Computed values

Within LDA, the ScAlN2 (110) surface (space group P4/mmm, #123) (8.6 Å slab) is found to have a computed band gap of 1.27 eV.

the ZrTiN2O (010) surface (space group Cc, #9) (10.8 Å slab) was studied in GGA-PBE, where its computed band gap equals 1.57 eV.

Within PBE0, SiSn (space group P-6m2, #187) is found to have a computed band gap of 1.27 eV.

Within GGA-PBEsol, MnNiSeTe (space group P3m1, #156) is found to have a computed band gap of 0.00 eV.